| crystal | case | method | remark | s-orbital spin population in the atom's PAW sphere [electrons] |
|---|---|---|---|---|
| amorphous phase of InGaZnO₄ (270 K/ps quench) | H atom (neighbours In at 1.88 Å (which has 5 O), Ga at 2.08 Å (3 O), In at 2.32 Å (3 O); nearest O at 2.72 and 2.74 Å) at an O vacancy holding one H (charge 0; as H on metal; the missing O was bonded to 2 In and 1 Ga; nearest metals In at 2.0 Å, In at 2.1 Å, Ga at 2.2 Å, Ga at 3.4 Å and In at 3.5 Å) | HSE06 on r²SCAN geometries | a learned potential made the glass; the structure isn't a minimum in HSE06; this form is never the stable one in HSE06 | 0.045 |